Simulation summary

TaC (Fm-3m, cubic), freestanding nanowire (growth direction [111], diameter 0.43 nm), modeled as a periodic Ta5C5 cell of 10 atoms by r2SCAN => fractional coordination loss 1 − ⟨Z⟩/Z_bulk of the ideal cut (neighbors within 2.68 Å) 53 %, fraction of undercoordinated atoms in the ideal bulk-cut structure 100 %
AlNb3 (Pm-3n, cubic), freestanding nanowire (growth direction [110], diameter 0.92 nm), modeled as a periodic Al7Nb21 cell of 28 atoms by r2SCAN => fractional coordination loss 1 − ⟨Z⟩/Z_bulk of the ideal cut (neighbors within 3.49 Å) 32 %, fraction of undercoordinated atoms in the ideal bulk-cut structure 82 %